Compound; Space group; Case; Method; Remark; Result
AgInSeS; Cc; electron trapped by its own lattice distortion; r2SCAN+rVV10; no self-trapped carrier was found; EST 0.00 eV
ABW-type RbAlSiO4; -; electron trapped by its own lattice distortion; DFT (r2SCAN); no self-trapped carrier was found; EST 0.00 eV
Ti2Ni2GaSb; I-42d; electron trapped by its own lattice distortion; DFT (r2SCAN); no self-trapped carrier was found; EST 0.00 eV
wurtzite indium(III) phosphide; -; electron trapped by its own lattice distortion; r2SCAN+rVV10; no self-trapped carrier was found; EST 0.00 eV
calcium azide; Fddd; hole trapped by its own lattice distortion; DFT (r2SCAN); -; "EST 0.67 eV; energy level above the valence band maximum 1.60 eV; structural distortion energy ΔE_dist 0.93 eV; barrier height for site-to-site hopping 0.05 eV"
Na2Te2O5; C2/c; self-trapped hole; DFT (r2SCAN); -; "EST 0.44 eV; energy level above the valence band maximum 1.41 eV; structural distortion energy ΔE_dist 0.97 eV"
Ba2SeS; R-3m; self-trapped electron; r2SCAN+rVV10; no self-trapped carrier was found; EST 0.00 eV
Ti3W(PO4)6; R3; hole trapped by its own lattice distortion; DFT (r2SCAN); -; "EST 0.74 eV; energy level above the valence band maximum 1.85 eV; structural distortion energy ΔE_dist 1.11 eV"
zinc orthostannate; Cmmm; hole trapped by its own lattice distortion; DFT (r2SCAN); -; "EST 0.55 eV; energy level above the valence band maximum 1.39 eV; structural distortion energy ΔE_dist 0.84 eV"
Ba3Si2As4; C2/c; electron trapped by its own lattice distortion; r2SCAN+rVV10; no self-trapped carrier was found; EST 0.00 eV
PrInO3; Pnma; self-trapped electron; DFT (r2SCAN); no self-trapped carrier was found; EST 0.00 eV
Mg6SnO8; Fm-3m; hole trapped by its own lattice distortion; DFT (r2SCAN); The perfect crystal gains by a distortion that a defect or a carrier set off in another calculation, so it is probably unstable at 0 K, and these numbers are for the undistorted form; "EST 0.51 eV; energy level above the valence band maximum 1.69 eV; structural distortion energy ΔE_dist 1.18 eV"
BaMg5Bi4; P-3m1; electron trapped by its own lattice distortion; r2SCAN+rVV10; no self-trapped carrier was found; EST 0.00 eV
Hf2RhIrAs2; Pm; electron trapped by its own lattice distortion; DFT (r2SCAN); no self-trapped carrier was found; EST 0.00 eV
MgZn3O4; Cm; hole trapped by its own lattice distortion; DFT (r2SCAN); no self-trapped carrier was found; EST 0.00 eV
BaMg2Sb2; P-3m1; hole trapped by its own lattice distortion; r2SCAN+rVV10; no self-trapped carrier was found; EST 0.00 eV